First-principles data

DD-RSH-CAM predicts that rhombohedral Ba$_2$SSe (space group R$\bar{3}$m, No. 166) has a computed energy gap of 3.5 eV.